Simulation summary

* orthorhombic Hf3PbO8 in #71: PET-MAD-S 1.6 (machine-learned potential) cell volume per atom 12.9 Å³/atom
* InAl3P2As2 in Cmm2: r2SCAN cell volume per atom 22.9 Å³/atom